Computed values

r2SCAN+D3(BJ)-ATM predicts that cadmium incorporated on the scandium sublattice (CdSc) in ordered Sc0.25Ga0.25Al0.25In0.25N [Pm, #6] (substitution level 1/4) has a net spin magnetisation per cell of 1 Bohr magnetons and a largest single-site spin moment (m_max) of 0.407 Bohr magnetons.
GGA-PBEsol predicts that antimony incorporated on the germanium sublattice (SbGe) in Li2PbGeCl6 [R3, #146] (substitution level 1/4) has a net spin magnetisation per cell of 1 Bohr magnetons and a largest single-site spin moment (m_max) of 0.342 Bohr magnetons.
rVV10 predicts that chromium incorporated on the copper sublattice (CrCu) in CuAuF5 [C2/c, #15] (substitution level 1/4) has a net spin magnetisation per cell of 5 Bohr magnetons.
r²SCAN predicts that the neutral hydrogen interstitial (H_i) in CsGeO6I [P312, #149] (27-atom supercell) has a net spin magnetisation per cell of 1 Bohr magnetons and a largest single-site spin moment (m_max) of 0.174 Bohr magnetons.